1. clean, dimerized Si0.5Ge0.5(100) with p(2x2) dimer buckling, C atom (bonded to H and 2 C; C-C 1.37 to 1.43 Å) of intact adsorbed Ru(EtCp)2, coverage 0.82 per nm²: r2SCAN ΔSCF on r2SCAN+rVV10 geometries (remark: not checked against measurements; one random arrangement of the alloy; partly dissociated, with a bond stretched by over 18%; less sure, as electrons probably drifted into a level that the hole pulls down) core-level C 1s binding-energy shift (relative to C bonded to H, 2 C and Ru in gaseous Ru(EtCp)2, 1.43, 1.43 and 2.18 Å from its heavy neighbours) -0.61 eV, final-state (screening) part of the C 1s shift (relative to C bonded to H, 2 C and Ru in gaseous Ru(EtCp)2, 1.43, 1.43 and 2.18 Å from its heavy neighbours) -1.40 eV
2. elementary step N2H4* + Cl* ⟶ NH2NH* + HCl* on Cl-precovered Mo(110) at 5.3 Cl per nm², 1.12 nm² cell: harmonic transition-state theory on optB88-vdW//rev-vdW-DF2 (remark: the same calculation in rev-vdW-DF2 missed its lab check on clean surfaces' barriers; the layer rearranges into a higher form than its reference, and a lower one may exist) log₁₀(k1/s⁻¹), forward step, per site with θ = 1 for each adsorbed reactant, T = 200 °C 0.1, log₁₀(k1/s⁻¹), forward step, per site with θ = 1 for each adsorbed reactant, T = 300 °C 2.5, log₁₀(k1/s⁻¹), forward step, per site with θ = 1 for each adsorbed reactant, T = 400 °C 4.2
3. hydroxylated wurtzite ZnO(0001), with 5.6 bridging OH per nm², reaction O-H* + SiCl4 → O-SiCl3* + HCl (first ligand exchange), 1.08 nm² cell: rev-vdW-DF2//r2SCAN+rVV10 (remark: r2SCAN+rVV10 missed its lab check on barriers; the polar slab has an unscreened field; the products lie above the transition state; the saddle covers only part of the step) transition-state energy above the adsorbed reactants 0.48 eV, TS energy relative to isolated reactants -1.14 eV
4. a-InGaZnO (In:Ga:Zn = 2:1:3), In atom (with a share of the trapped electrons; neighbours O at 2.15, 2.19, 2.24 and 2.24 Å; nearest metal Ga at 2.66 Å; 4.97 Å from the defect) at interstitial H (charge -1; as a hydroxyl; nearest metals Zn at 2.4 Å, Ga at 2.4 Å, In at 2.6 Å, In at 2.8 Å and Zn at 3.0 Å): HSE06 ΔSCF on r2SCAN geometries (remark: not checked against measurements; a learned potential made the glass; metals trap two of the electrons, and in HSE06 such forms are almost never as stable as charge +1; without the cell's charged background, about 0.2 eV higher per unit of positive charge) In 3d binding energy relative to the average for indium in the defect-free film -0.35 eV
5. amorphous In-Zn oxide (In:Zn = 5:1), O atom (neighbours Zn at 1.92 Å (which has 4 O), In at 2.05 Å (5 O), In at 2.12 Å (5 O); 2.47 Å from the defect) at an O vacancy (charge +2; the missing O was bonded to 3 In; nearest metals In at 2.2 Å, In at 2.4 Å, In at 2.7 Å, Zn at 2.9 Å and In at 3.4 Å): LAK ΔSCF on r2SCAN geometries (remark: not checked against measurements; a learned potential made the glass; without the cell's charged background, about 0.2 eV higher per unit of positive charge) O 1s binding energy relative to the average for oxygen in the defect-free film 0.36 eV
6. a free-standing (001) film of 6 cation layers cut from antipolar orthorhombic (Pbca) ZrO2, indexed on a 10.1 × 5.3 × 5.1 Å cell, with 2 HF taken up on each face per 53 Å² cell: one-shot HSE06 on r2SCAN+rVV10 orbitals and geometries (remark: not checked against measurements; the bare film is only metastable; sensitive to the arrangement of H) ionisation potential shift relative to the clean slab (measured from the bulk valence band maximum, averaged over the two faces) 0.12 eV
7. β-trisilicon tetranitride, Al substitutional on Si paired with a C substitutional on Si, net spin 2 μB at charge +1 and 1 μB at charge 0: DD-r2SCAN (remark: the same atoms are lower as another defect; such values missed their lab check) effective vibrational energy ħΩ of the charge +1 state along the +1/0 configuration coordinate 50 meV, structural relaxation energy of the q = 0 state from the atomic positions of the q = +1 state 1.00 eV, Huang–Rhys factor for lattice relaxation after the charge-state change +1 → 0, evaluated in charge state 0 17, effective vibrational energy ħΩ of the charge 0 state along the +1/0 configuration coordinate 50 meV, photoluminescence linewidth at 0 K for recombination of a conduction-band electron with the defect in charge state +1 0.62 eV
8. Rh (elemental rhodium) (Fm-3m), substitutional K dopant: RPBE on r2SCAN geometries (remark: not checked against measurements) dissolution energy of K, referenced to bulk K 4.57 eV